Relaxed structures from a DFT study of SiH4 adsorbed on Mo(321) precovered with 1.8 acac per nm²

They can include metastable forms and reference structures, such as a clean host or a free molecule. Learned potentials proposed many of the starting structures, and made any amorphous part.

A slab (C15H25Mo99O6Si), relaxed in rev-vdW-DF2 with the first 45 atoms held:
146
Lattice="13.6343 0 0 -5.9991 12.2436 0 0 0 27.5" pbc="T T F"
Mo 0 0 6
Mo 2.363 1.36 6
Mo 4.727 2.721 6
Mo 7.09 4.081 6
Mo 9.453 5.442 6
Mo -1.818 6.802 6
Mo 0.545 8.162 6
Mo 2.909 9.523 6
Mo 5.272 10.883 6
Mo 9.271 0.291 6.841
Mo 11.635 1.652 6.841
Mo 0.364 3.012 6.841
Mo 2.727 4.373 6.841
Mo 5.09 5.733 6.841
Mo 7.453 7.093 6.841
Mo -3.818 8.454 6.841
Mo -1.454 9.814 6.841
Mo 0.909 11.175 6.841
Mo 4.908 0.583 7.683
Mo 7.272 1.943 7.683
Mo 9.635 3.304 7.683
Mo -1.636 4.664 7.683
Mo 0.727 6.025 7.683
Mo 3.09 7.385 7.683
Mo 5.454 8.745 7.683
Mo 7.817 10.106 7.683
Mo -3.454 11.466 7.683
Mo 0.545 0.875 8.525
Mo 2.909 2.235 8.525
Mo 5.272 3.595 8.525
Mo 7.635 4.956 8.525
Mo 9.998 6.316 8.525
Mo -1.272 7.677 8.525
Mo 1.091 9.037 8.525
Mo 3.454 10.397 8.525
Mo 5.817 11.758 8.525
Mo 9.817 1.166 9.366
Mo 12.18 2.526 9.366
Mo 0.909 3.887 9.366
Mo 3.272 5.247 9.366
Mo 5.636 6.608 9.366
Mo 7.999 7.968 9.366
Mo -3.272 9.328 9.366
Mo -0.909 10.689 9.366
Mo 1.454 12.049 9.366
Mo 3.093 0.102 10.221
Mo 5.447 1.478 10.212
Mo 7.807 2.842 10.22
Mo 10.177 4.197 10.221
Mo -1.087 5.552 10.222
Mo 1.267 6.908 10.22
Mo 3.623 8.28 10.218
Mo 5.993 9.642 10.222
Mo -5.277 11.001 10.22
Mo 1.114 1.774 11.046
Mo 3.472 3.115 11.026
Mo -0.698 8.572 11.043
Mo 1.647 9.919 11.027
Mo 12.387 0.422 11.083
Mo 5.826 4.5 11.066
Mo 8.197 5.873 11.066
Mo -3.065 7.226 11.07
Mo 4.011 11.305 11.08
Mo 6.162 7.496 11.85
Mo 7.982 0.686 11.875
Mo 10.331 2.062 11.869
Mo -0.921 3.406 11.897
Mo 1.451 4.765 11.908
Mo 3.801 6.129 11.896
Mo 8.527 8.873 11.889
Mo -2.722 10.204 11.86
Mo -0.357 11.572 11.912
Mo 3.647 0.95 12.747
Mo 6.038 2.343 12.794
Mo 8.392 3.685 12.767
Mo 10.733 5.043 12.758
Mo -0.536 6.42 12.786
Mo 1.851 7.766 12.757
Mo 4.2 9.129 12.783
Mo 6.558 10.489 12.778
Mo -4.682 11.875 12.782
Mo 6.364 5.37 13.448
Mo 12.832 1.294 13.46
Mo 3.988 3.949 13.53
Mo 8.676 6.721 13.476
Mo -2.616 8.093 13.462
Mo 2.172 10.766 13.53
Mo 4.533 12.185 13.461
Mo 1.614 2.695 13.57
Mo -0.199 9.484 13.571
Mo 6.147 0.313 14.289
Mo 8.572 1.458 14.349
Mo 1.938 5.713 14.294
Mo 4.403 6.897 14.323
Mo 6.694 8.321 14.296
Mo -4.44 9.783 14.281
Mo 10.866 2.941 14.385
Mo -0.376 4.337 14.362
Mo -2.145 11.067 14.351
C 2.959 3.303 15.609
H 5.507 7.816 15.627
C 1.081 10.126 15.606
C 3.93 4.406 15.747
O 7.594 0.271 15.85
C 1.491 3.38 15.821
O 3.434 5.728 15.826
C -0.391 10.246 15.828
C 2.085 11.194 15.753
H 3.379 2.346 15.937
O -1.83 4.05 15.898
O 0.968 4.692 15.934
H 1.464 9.159 15.949
O -0.926 11.565 15.927
O 9.579 2.498 15.969
H -4.529 10.13 16.175
Si 7.713 9.303 16.432
H 5.517 3.162 16.491
H 5.906 4.904 16.491
H 3.693 9.931 16.462
H 4.067 11.667 16.497
H 1.324 1.407 16.679
C 5.107 4.166 16.666
C 3.267 10.925 16.658
H -0.15 2.383 16.85
H -0.562 8.317 16.758
C 0.948 2.424 16.867
H -1.512 6.446 16.939
H -2.038 9.31 16.891
C -0.937 9.338 16.909
C 11.414 4.471 17.083
C 9.44 2.95 17.197
H 6.955 10.385 17.151
H 7.365 2.496 17.407
H 8.201 8.382 17.519
C 10.304 3.914 17.719
H 4.784 4.247 17.721
C -1.455 5.608 17.656
H 2.953 10.976 17.719
H -0.388 5.358 17.755
H 1.274 2.74 17.876
H -0.611 9.694 17.904
C 8.298 2.403 17.983
H 8.437 1.326 18.162
H -1.866 5.928 18.621
H 10.075 4.287 18.717
H 8.193 2.923 18.942

A slab (C15H25Mo99O6Si), relaxed in rev-vdW-DF2 with the first 45 atoms held:
146
Lattice="13.6343 0 0 -5.9991 12.2436 0 0 0 27.5" pbc="T T F"
Mo 0 0 6
Mo 2.363 1.36 6
Mo 4.727 2.721 6
Mo 7.09 4.081 6
Mo 9.453 5.442 6
Mo -1.818 6.802 6
Mo 0.545 8.162 6
Mo 2.909 9.523 6
Mo 5.272 10.883 6
Mo 9.271 0.291 6.841
Mo 11.635 1.652 6.841
Mo 0.364 3.012 6.841
Mo 2.727 4.373 6.841
Mo 5.09 5.733 6.841
Mo 7.453 7.093 6.841
Mo -3.818 8.454 6.841
Mo -1.454 9.814 6.841
Mo 0.909 11.175 6.841
Mo 4.908 0.583 7.683
Mo 7.272 1.943 7.683
Mo 9.635 3.304 7.683
Mo -1.636 4.664 7.683
Mo 0.727 6.025 7.683
Mo 3.09 7.385 7.683
Mo 5.454 8.745 7.683
Mo 7.817 10.106 7.683
Mo -3.454 11.466 7.683
Mo 0.545 0.875 8.525
Mo 2.909 2.235 8.525
Mo 5.272 3.595 8.525
Mo 7.635 4.956 8.525
Mo 9.998 6.316 8.525
Mo -1.272 7.677 8.525
Mo 1.091 9.037 8.525
Mo 3.454 10.397 8.525
Mo 5.817 11.758 8.525
Mo 9.817 1.166 9.366
Mo 12.18 2.526 9.366
Mo 0.909 3.887 9.366
Mo 3.272 5.247 9.366
Mo 5.636 6.608 9.366
Mo 7.999 7.968 9.366
Mo -3.272 9.328 9.366
Mo -0.909 10.689 9.366
Mo 1.454 12.049 9.366
Mo 3.093 0.102 10.221
Mo 5.447 1.478 10.212
Mo 7.807 2.842 10.22
Mo 10.177 4.197 10.221
Mo -1.087 5.552 10.222
Mo 1.267 6.908 10.22
Mo 3.623 8.28 10.218
Mo 5.993 9.642 10.222
Mo -5.277 11.001 10.22
Mo 1.114 1.774 11.046
Mo 3.472 3.115 11.026
Mo -0.698 8.572 11.042
Mo 1.647 9.919 11.027
Mo 12.387 0.422 11.083
Mo 5.826 4.5 11.066
Mo 8.197 5.873 11.066
Mo -3.065 7.226 11.07
Mo 4.011 11.305 11.08
Mo 6.162 7.496 11.85
Mo 7.982 0.686 11.875
Mo 10.331 2.062 11.869
Mo -0.921 3.406 11.897
Mo 1.451 4.765 11.908
Mo 3.801 6.129 11.896
Mo 8.527 8.873 11.889
Mo -2.722 10.203 11.86
Mo -0.357 11.572 11.912
Mo 3.647 0.95 12.747
Mo 6.038 2.343 12.794
Mo 8.392 3.685 12.767
Mo 10.733 5.043 12.758
Mo -0.536 6.42 12.786
Mo 1.851 7.766 12.757
Mo 4.201 9.129 12.783
Mo 6.558 10.489 12.778
Mo -4.682 11.875 12.782
Mo 6.363 5.37 13.448
Mo 12.832 1.294 13.46
Mo 3.988 3.949 13.529
Mo 8.676 6.721 13.476
Mo -2.616 8.093 13.462
Mo 2.173 10.767 13.531
Mo 4.533 12.185 13.461
Mo 1.614 2.695 13.57
Mo -0.199 9.484 13.57
Mo 6.147 0.313 14.289
Mo 8.572 1.458 14.35
Mo 1.938 5.713 14.294
Mo 4.404 6.897 14.323
Mo 6.694 8.321 14.296
Mo -4.44 9.783 14.281
Mo 10.866 2.941 14.386
Mo -0.376 4.337 14.363
Mo -2.145 11.066 14.351
C 2.959 3.302 15.609
H 5.506 7.817 15.628
C 1.082 10.126 15.606
C 3.931 4.406 15.747
O 7.593 0.271 15.85
C 1.492 3.379 15.821
O 3.435 5.727 15.826
C -0.39 10.245 15.827
C 2.085 11.194 15.753
H 3.379 2.345 15.937
O -1.828 4.048 15.899
O 0.968 4.692 15.934
H 1.465 9.159 15.948
O -0.926 11.563 15.927
O 9.579 2.496 15.97
H -4.528 10.127 16.175
Si 7.714 9.301 16.432
H 5.519 3.162 16.489
H 5.906 4.905 16.491
H 3.694 9.933 16.463
H 4.066 11.669 16.497
H 1.325 1.408 16.682
C 5.108 4.165 16.665
C 3.267 10.927 16.658
H -0.149 2.383 16.85
H -0.559 8.315 16.756
C 0.949 2.424 16.868
H -1.506 6.441 16.945
H -2.036 9.306 16.889
C -0.936 9.335 16.908
C 11.418 4.466 17.086
C 9.444 2.945 17.2
H 6.956 10.383 17.153
H 7.367 2.503 17.418
H 8.201 8.378 17.519
C 10.31 3.907 17.723
H 4.785 4.245 17.721
C -1.45 5.601 17.661
H 2.953 10.977 17.719
H -0.383 5.351 17.759
H 1.273 2.741 17.877
H -0.61 9.691 17.903
C 8.303 2.398 17.987
H 8.435 1.318 18.156
H -1.86 5.92 18.626
H 10.084 4.277 18.722
H 8.207 2.91 18.951

A slab (C15H25Mo99O6Si), relaxed in rev-vdW-DF2 with the first 45 atoms held:
146
Lattice="13.6343 0 0 -5.9991 12.2436 0 0 0 27.5" pbc="T T F"
Mo 0 0 6
Mo 2.363 1.36 6
Mo 4.727 2.721 6
Mo 7.09 4.081 6
Mo 9.453 5.442 6
Mo -1.818 6.802 6
Mo 0.545 8.162 6
Mo 2.909 9.523 6
Mo 5.272 10.883 6
Mo 9.271 0.291 6.841
Mo 11.635 1.652 6.841
Mo 0.364 3.012 6.841
Mo 2.727 4.373 6.841
Mo 5.09 5.733 6.841
Mo 7.453 7.093 6.841
Mo -3.818 8.454 6.841
Mo -1.454 9.814 6.841
Mo 0.909 11.175 6.841
Mo 4.908 0.583 7.683
Mo 7.272 1.943 7.683
Mo 9.635 3.304 7.683
Mo -1.636 4.664 7.683
Mo 0.727 6.025 7.683
Mo 3.09 7.385 7.683
Mo 5.454 8.745 7.683
Mo 7.817 10.106 7.683
Mo -3.454 11.466 7.683
Mo 0.545 0.875 8.525
Mo 2.909 2.235 8.525
Mo 5.272 3.595 8.525
Mo 7.635 4.956 8.525
Mo 9.998 6.316 8.525
Mo -1.272 7.677 8.525
Mo 1.091 9.037 8.525
Mo 3.454 10.397 8.525
Mo 5.817 11.758 8.525
Mo 9.817 1.166 9.366
Mo 12.18 2.526 9.366
Mo 0.909 3.887 9.366
Mo 3.272 5.247 9.366
Mo 5.636 6.608 9.366
Mo 7.999 7.968 9.366
Mo -3.272 9.328 9.366
Mo -0.909 10.689 9.366
Mo 1.454 12.049 9.366
Mo 3.085 0.122 10.226
Mo 5.448 1.483 10.216
Mo 7.824 2.83 10.217
Mo 10.18 4.192 10.218
Mo -1.097 5.559 10.221
Mo 1.271 6.91 10.223
Mo 3.633 8.278 10.219
Mo 6.004 9.623 10.214
Mo -5.272 11.002 10.216
Mo 12.378 0.394 11.029
Mo 8.217 5.852 11.042
Mo -3.073 7.205 11.025
Mo 4.024 11.293 11.041
Mo 1.1 1.785 11.079
Mo 3.472 3.152 11.073
Mo 5.844 4.502 11.069
Mo -0.711 8.589 11.077
Mo 1.661 9.938 11.068
Mo 8.004 0.686 11.862
Mo 10.364 2.049 11.914
Mo -0.923 3.403 11.887
Mo 1.433 4.779 11.883
Mo 3.807 6.154 11.915
Mo 6.189 7.483 11.852
Mo 8.549 8.853 11.913
Mo -2.722 10.23 11.923
Mo -0.356 11.612 11.895
Mo 6.548 10.474 12.748
Mo 3.656 0.983 12.781
Mo 6.031 2.344 12.768
Mo 8.369 3.71 12.763
Mo 10.769 5.058 12.765
Mo -0.524 6.399 12.79
Mo 1.816 7.757 12.769
Mo 4.222 9.153 12.778
Mo -4.722 11.886 12.795
Mo 12.89 1.243 13.545
Mo 1.627 2.67 13.467
Mo 3.947 3.993 13.462
Mo 6.306 5.361 13.454
Mo -2.534 8.028 13.536
Mo -0.186 9.418 13.477
Mo 2.12 10.784 13.458
Mo 8.721 6.768 13.566
Mo 4.517 12.202 13.563
Mo 6.207 0.198 14.218
Mo 8.524 1.543 14.319
Mo 10.846 3.033 14.279
Mo 4.435 7.03 14.268
Mo 6.718 8.325 14.343
Mo -4.627 9.821 14.271
Mo -2.16 10.983 14.268
Mo -0.32 4.191 14.369
Mo 1.973 5.647 14.381
C 11.775 0.597 15.603
C -3.616 7.43 15.615
C 10.301 0.698 15.806
C 12.771 1.672 15.757
O -1.35 2.997 15.843
C 8.538 7.485 15.805
C -2.639 8.525 15.754
O -3.123 9.849 15.803
O 9.761 2.014 15.894
O 3.133 6.591 15.897
O 7.967 8.787 15.931
H 6.164 11.875 15.943
O 0.725 5.225 15.993
H 10.432 6.476 15.963
H 0.74 0.417 16.483
H 1.105 2.155 16.53
H -1 7.322 16.47
H -0.697 9.072 16.532
H 8.362 5.493 16.623
C 0.307 1.408 16.679
C -1.464 8.294 16.677
H 4.056 10.987 16.681
H 6.903 6.487 16.815
C 8.004 6.511 16.838
H 2.638 12.048 16.865
C 3.739 12.023 16.872
C 2.885 6.847 17.164
C 0.753 5.532 17.273
H 3.979 8.67 17.267
H -1.336 5.193 17.605
H -0.021 1.451 17.737
H -1.794 8.323 17.734
H 6.451 10.487 17.684
C 1.768 6.325 17.82
H 4.874 7.259 17.842
C 3.877 7.732 17.84
H 10.093 0.085 17.873
H 8.332 6.802 17.853
C -0.37 5.001 18.101
H -4.766 10.53 18.107
H -0.294 3.906 18.195
Si 7.528 10.231 18.68
H 1.672 6.567 18.877
H 3.587 7.962 18.872
H -0.374 5.45 19.101
H 7.458 8.813 19.134
H 7.289 11.114 19.863

A slab (C15H25Mo99O6Si), relaxed in rev-vdW-DF2 with the first 45 atoms held:
146
Lattice="13.6343 0 0 -5.9991 12.2436 0 0 0 27.5" pbc="T T F"
Mo 0 0 6
Mo 2.363 1.36 6
Mo 4.727 2.721 6
Mo 7.09 4.081 6
Mo 9.453 5.442 6
Mo -1.818 6.802 6
Mo 0.545 8.162 6
Mo 2.909 9.523 6
Mo 5.272 10.883 6
Mo 9.271 0.291 6.841
Mo 11.635 1.652 6.841
Mo 0.364 3.012 6.841
Mo 2.727 4.373 6.841
Mo 5.09 5.733 6.841
Mo 7.453 7.093 6.841
Mo -3.818 8.454 6.841
Mo -1.454 9.814 6.841
Mo 0.909 11.175 6.841
Mo 4.908 0.583 7.683
Mo 7.272 1.943 7.683
Mo 9.635 3.304 7.683
Mo -1.636 4.664 7.683
Mo 0.727 6.025 7.683
Mo 3.09 7.385 7.683
Mo 5.454 8.745 7.683
Mo 7.817 10.106 7.683
Mo -3.454 11.466 7.683
Mo 0.545 0.875 8.525
Mo 2.909 2.235 8.525
Mo 5.272 3.595 8.525
Mo 7.635 4.956 8.525
Mo 9.998 6.316 8.525
Mo -1.272 7.677 8.525
Mo 1.091 9.037 8.525
Mo 3.454 10.397 8.525
Mo 5.817 11.758 8.525
Mo 9.817 1.166 9.366
Mo 12.18 2.526 9.366
Mo 0.909 3.887 9.366
Mo 3.272 5.247 9.366
Mo 5.636 6.608 9.366
Mo 7.999 7.968 9.366
Mo -3.272 9.328 9.366
Mo -0.909 10.689 9.366
Mo 1.454 12.049 9.366
Mo 3.107 0.106 10.203
Mo 5.455 1.48 10.205
Mo 7.816 2.836 10.214
Mo 10.182 4.191 10.221
Mo -1.086 5.546 10.225
Mo 1.274 6.903 10.225
Mo 3.634 8.282 10.226
Mo 5.992 9.641 10.208
Mo -5.282 10.999 10.211
Mo 3.478 3.123 11.025
Mo -0.698 8.564 11.045
Mo 1.643 9.917 11.03
Mo 12.373 0.432 11.062
Mo 1.098 1.79 11.05
Mo 5.84 4.507 11.063
Mo 8.203 5.868 11.066
Mo -3.063 7.215 11.074
Mo 4 11.306 11.084
Mo 7.98 0.689 11.873
Mo 10.34 2.059 11.885
Mo -0.921 3.412 11.906
Mo 1.456 4.761 11.918
Mo 3.831 6.137 11.925
Mo 6.193 7.522 11.896
Mo 8.55 8.894 11.883
Mo -2.702 10.181 11.858
Mo -0.351 11.567 11.912
Mo 3.67 0.977 12.733
Mo -4.576 11.923 12.672
Mo 6.05 2.344 12.791
Mo 8.4 3.684 12.776
Mo 10.74 5.036 12.776
Mo -0.538 6.418 12.791
Mo 1.828 7.772 12.758
Mo 4.163 9.139 12.784
Mo 6.514 10.5 12.771
Mo 4.021 3.947 13.533
Mo 6.388 5.34 13.478
Mo 8.687 6.713 13.484
Mo -2.619 8.073 13.471
Mo 4.465 12.178 13.49
Mo 12.824 1.284 13.562
Mo 1.635 2.708 13.587
Mo -0.216 9.472 13.58
Mo 2.149 10.763 13.555
H 7.567 11.832 13.675
Mo 6.683 8.294 14.228
Mo 6.125 0.308 14.281
Mo 1.937 5.723 14.281
Mo 4.433 6.912 14.277
Mo -4.518 9.808 14.262
Mo -2.198 11.03 14.333
Mo 8.567 1.449 14.376
Mo 10.855 2.947 14.406
Mo -0.366 4.323 14.38
Si 6.813 11.159 15.237
H 13.046 0.556 15.391
C 2.983 3.337 15.597
C 1.028 10.127 15.605
C 3.968 4.436 15.734
H -5.258 10.884 15.712
C 1.518 3.426 15.843
O 3.479 5.762 15.792
C -0.448 10.245 15.821
C 2.026 11.197 15.785
O 7.541 0.277 15.864
H 3.397 2.383 15.942
O -1.813 4.033 15.924
O 0.992 4.738 15.937
O -0.98 11.567 15.899
O 9.583 2.474 15.998
H 1.409 9.163 15.959
H 5.53 3.184 16.521
H 5.935 4.922 16.508
H 3.618 9.95 16.55
H 6.152 10.938 16.572
C 5.125 4.194 16.677
H 3.937 11.697 16.661
H 1.384 1.49 16.786
H -0.627 8.33 16.783
C 3.156 10.928 16.75
C 1.012 2.513 16.942
H -2.087 9.343 16.921
C -0.987 9.358 16.926
H -0.085 2.47 16.967
H -1.458 6.398 17.02
C 11.448 4.424 17.124
C 9.465 2.909 17.235
H 7.386 2.48 17.469
H 4.784 4.288 17.726
C -1.409 5.543 17.719
C 10.343 3.858 17.762
H -0.343 5.284 17.81
H 2.775 10.934 17.791
H 1.376 2.873 17.923
H -0.64 9.723 17.91
C 8.327 2.362 18.027
H 8.451 1.279 18.184
H -1.814 5.845 18.692
H 10.13 4.211 18.77
H 8.245 2.863 18.998

A slab (C15H25Mo99O6Si), relaxed in rev-vdW-DF2 with the first 45 atoms held:
146
Lattice="13.6343 0 0 -5.9991 12.2436 0 0 0 30" pbc="T T F"
Mo 0 0 6
Mo 2.363 1.36 6
Mo 4.727 2.721 6
Mo 7.09 4.081 6
Mo 9.453 5.442 6
Mo -1.818 6.802 6
Mo 0.545 8.162 6
Mo 2.909 9.523 6
Mo 5.272 10.883 6
Mo 9.271 0.291 6.841
Mo 11.635 1.652 6.841
Mo 0.364 3.012 6.841
Mo 2.727 4.373 6.841
Mo 5.09 5.733 6.841
Mo 7.453 7.093 6.841
Mo -3.818 8.454 6.841
Mo -1.454 9.814 6.841
Mo 0.909 11.175 6.841
Mo 4.908 0.583 7.683
Mo 7.272 1.943 7.683
Mo 9.635 3.304 7.683
Mo -1.636 4.664 7.683
Mo 0.727 6.025 7.683
Mo 3.09 7.385 7.683
Mo 5.454 8.745 7.683
Mo 7.817 10.106 7.683
Mo -3.454 11.466 7.683
Mo 0.545 0.875 8.525
Mo 2.909 2.235 8.525
Mo 5.272 3.595 8.525
Mo 7.635 4.956 8.525
Mo 9.998 6.316 8.525
Mo -1.272 7.677 8.525
Mo 1.091 9.037 8.525
Mo 3.454 10.397 8.525
Mo 5.817 11.758 8.525
Mo 9.817 1.166 9.366
Mo 12.18 2.526 9.366
Mo 0.909 3.887 9.366
Mo 3.272 5.247 9.366
Mo 5.636 6.608 9.366
Mo 7.999 7.968 9.366
Mo -3.272 9.328 9.366
Mo -0.909 10.689 9.366
Mo 1.454 12.049 9.366
Mo 3.085 0.122 10.225
Mo 5.449 1.484 10.217
Mo 7.823 2.831 10.219
Mo 10.178 4.192 10.22
Mo -1.098 5.559 10.223
Mo 1.269 6.91 10.223
Mo 3.632 8.279 10.22
Mo 6.004 9.624 10.215
Mo -5.272 11.002 10.215
Mo 12.378 0.395 11.03
Mo 8.216 5.854 11.048
Mo -3.074 7.205 11.03
Mo 4.023 11.293 11.042
Mo 1.101 1.786 11.078
Mo 3.472 3.152 11.074
Mo 5.844 4.502 11.072
Mo -0.712 8.589 11.078
Mo 1.66 9.938 11.068
Mo 8.004 0.688 11.863
Mo 10.364 2.05 11.915
Mo -0.925 3.403 11.888
Mo 1.432 4.779 11.883
Mo 3.806 6.155 11.915
Mo 6.186 7.485 11.853
Mo 8.549 8.855 11.913
Mo -2.72 10.232 11.923
Mo -0.355 11.613 11.893
Mo 6.546 10.476 12.745
Mo 3.66 0.986 12.781
Mo 6.034 2.345 12.77
Mo 8.369 3.711 12.768
Mo 10.768 5.058 12.769
Mo -0.527 6.4 12.791
Mo 1.814 7.756 12.769
Mo 4.221 9.151 12.779
Mo -4.721 11.888 12.793
Mo 12.893 1.238 13.547
Mo 1.626 2.669 13.466
Mo 3.947 3.993 13.463
Mo 6.305 5.363 13.456
Mo -2.539 8.03 13.541
Mo -0.186 9.419 13.476
Mo 2.121 10.783 13.457
Mo 8.717 6.772 13.576
Mo 4.517 12.201 13.564
Mo 6.21 0.195 14.219
Mo 8.527 1.539 14.321
Mo 10.849 3.028 14.282
Mo 4.432 7.03 14.268
Mo 6.721 8.319 14.345
Mo -4.625 9.834 14.267
Mo -2.158 10.989 14.265
Mo -0.321 4.187 14.37
Mo 1.971 5.645 14.379
C 11.782 0.586 15.608
C -3.64 7.452 15.616
C 10.308 0.687 15.808
C 12.777 1.662 15.762
O -1.344 2.987 15.846
C 8.514 7.533 15.82
C -2.652 8.54 15.758
O -3.126 9.865 15.806
O 9.768 2.002 15.897
O 3.124 6.6 15.897
O 7.958 8.842 15.92
H 6.173 11.864 15.949
O 0.724 5.218 15.992
H 10.395 6.499 15.978
H 0.735 0.401 16.506
H 1.115 2.137 16.529
H -1.024 7.322 16.473
H -0.707 9.069 16.543
C 0.312 1.399 16.686
H 8.332 5.572 16.713
C -1.481 8.297 16.683
H 4.079 10.979 16.691
H 6.876 6.576 16.865
C 7.976 6.598 16.887
H 2.65 12.024 16.868
C 3.75 12.012 16.877
C 2.851 6.889 17.152
H 3.969 8.698 17.199
C 0.731 5.555 17.265
H -1.35 5.145 17.568
H -0.018 1.457 17.742
H -1.813 8.323 17.74
C 1.727 6.377 17.802
C 3.824 7.798 17.822
H 10.099 0.084 17.877
H 8.305 6.931 17.889
H 4.811 7.31 17.902
C -0.39 5.021 18.094
H -0.268 3.937 18.249
H 3.488 8.093 18.823
H 1.611 6.649 18.85
H -0.432 5.518 19.07
H 1.762 4.32 20.753
H 3.372 6.136 20.841
H 4.134 3.833 21.006
Si 3.042 4.779 21.362
H 2.892 4.846 22.842

A slab (C15H25Mo99O6Si), relaxed in rev-vdW-DF2 with the first 45 atoms held:
146
Lattice="13.6343 0 0 -5.9991 12.2436 0 0 0 30" pbc="T T F"
Mo 0 0 6
Mo 2.363 1.36 6
Mo 4.727 2.721 6
Mo 7.09 4.081 6
Mo 9.453 5.442 6
Mo -1.818 6.802 6
Mo 0.545 8.162 6
Mo 2.909 9.523 6
Mo 5.272 10.883 6
Mo 9.271 0.291 6.841
Mo 11.635 1.652 6.841
Mo 0.364 3.012 6.841
Mo 2.727 4.373 6.841
Mo 5.09 5.733 6.841
Mo 7.453 7.093 6.841
Mo -3.818 8.454 6.841
Mo -1.454 9.814 6.841
Mo 0.909 11.175 6.841
Mo 4.908 0.583 7.683
Mo 7.272 1.943 7.683
Mo 9.635 3.304 7.683
Mo -1.636 4.664 7.683
Mo 0.727 6.025 7.683
Mo 3.09 7.385 7.683
Mo 5.454 8.745 7.683
Mo 7.817 10.106 7.683
Mo -3.454 11.466 7.683
Mo 0.545 0.875 8.525
Mo 2.909 2.235 8.525
Mo 5.272 3.595 8.525
Mo 7.635 4.956 8.525
Mo 9.998 6.316 8.525
Mo -1.272 7.677 8.525
Mo 1.091 9.037 8.525
Mo 3.454 10.397 8.525
Mo 5.817 11.758 8.525
Mo 9.817 1.166 9.366
Mo 12.18 2.526 9.366
Mo 0.909 3.887 9.366
Mo 3.272 5.247 9.366
Mo 5.636 6.608 9.366
Mo 7.999 7.968 9.366
Mo -3.272 9.328 9.366
Mo -0.909 10.689 9.366
Mo 1.454 12.049 9.366
Mo 3.086 0.122 10.225
Mo 5.449 1.484 10.216
Mo 7.824 2.831 10.219
Mo 10.179 4.192 10.219
Mo -1.098 5.559 10.222
Mo 1.27 6.91 10.223
Mo 3.632 8.279 10.22
Mo 6.004 9.623 10.214
Mo -5.272 11.002 10.214
Mo 12.378 0.394 11.029
Mo 8.216 5.853 11.047
Mo -3.074 7.205 11.029
Mo 4.022 11.293 11.041
Mo 1.1 1.786 11.078
Mo 3.472 3.152 11.073
Mo 5.844 4.502 11.071
Mo -0.712 8.588 11.077
Mo 1.66 9.938 11.068
Mo 8.004 0.688 11.863
Mo 10.364 2.049 11.916
Mo -0.924 3.403 11.888
Mo 1.432 4.779 11.883
Mo 3.805 6.154 11.916
Mo 6.186 7.484 11.853
Mo 8.55 8.854 11.913
Mo -2.72 10.232 11.923
Mo -0.355 11.613 11.893
Mo 6.547 10.475 12.744
Mo 3.659 0.985 12.78
Mo 6.033 2.345 12.769
Mo 8.37 3.711 12.768
Mo 10.768 5.057 12.768
Mo -0.526 6.399 12.791
Mo 1.814 7.756 12.77
Mo 4.221 9.151 12.779
Mo -4.721 11.888 12.792
Mo 12.894 1.237 13.547
Mo 1.626 2.669 13.466
Mo 3.948 3.993 13.462
Mo 6.305 5.362 13.456
Mo -2.539 8.029 13.54
Mo -0.186 9.419 13.476
Mo 2.121 10.783 13.457
Mo 8.717 6.771 13.575
Mo 4.517 12.2 13.564
Mo 6.209 0.195 14.219
Mo 8.527 1.538 14.322
Mo 10.848 3.028 14.282
Mo 4.432 7.03 14.27
Mo 6.721 8.319 14.346
Mo -4.625 9.834 14.268
Mo -2.157 10.989 14.265
Mo -0.321 4.186 14.37
Mo 1.972 5.645 14.381
C 11.782 0.585 15.608
C -3.638 7.451 15.615
C 10.308 0.686 15.808
C 12.777 1.661 15.762
O -1.344 2.985 15.846
C 8.516 7.531 15.819
C -2.65 8.539 15.757
O -3.125 9.864 15.806
O 9.768 2.001 15.897
O 3.127 6.596 15.9
O 7.959 8.84 15.921
H 6.174 11.863 15.95
O 0.724 5.217 15.994
H 10.397 6.498 15.978
H 0.736 0.4 16.506
H 1.114 2.137 16.532
H -1.025 7.32 16.478
H -0.706 9.067 16.542
C 0.311 1.398 16.687
H 8.336 5.57 16.711
C -1.48 8.297 16.684
H 4.08 10.977 16.69
H 6.878 6.572 16.863
C 7.978 6.595 16.885
H 2.65 12.021 16.867
C 3.75 12.01 16.876
C 2.856 6.877 17.158
H 3.96 8.695 17.227
C 0.733 5.548 17.268
H -1.346 5.121 17.564
H -0.021 1.455 17.742
H -1.814 8.327 17.74
C 1.732 6.364 17.809
C 3.831 7.781 17.832
H 10.099 0.082 17.876
H 8.307 6.928 17.887
H 4.823 7.3 17.886
C -0.388 5.014 18.097
H -0.256 3.933 18.267
H 3.508 8.051 18.844
H 1.616 6.638 18.857
H -0.443 5.524 19.066
H 2.567 4.421 21.315
H 2.745 6.841 21.44
H 0.579 5.774 21.673
Si 2.033 5.644 21.973
H 2.232 5.561 23.445
